Task: estimate the r2SCAN+rVV10 result for a surface Ge atom (bonded to 3 Ge, and to C of the adsorbate; 0.4 Å below the adsorbate-free surface's top heavy atom) beside reacted InMe3 (split into C2H6In (on Ge) and CH3 (on Ge)) on clean Ge(100)-p(2×2) with buckled dimers (adsorption density 0.78 nm⁻²) (remark: other products may be lower).
Answer: shortest bond length Ge-Ge 2.46 Å, longest bond length Ge-Ge 2.52 Å and bond length Ge-C (to the adsorbate) 1.97 Å